{"formula": "AuBiO2", "sg": "C2/m", "xc": "PBE0", "theoretical band-gap energy [eV]": 2.42}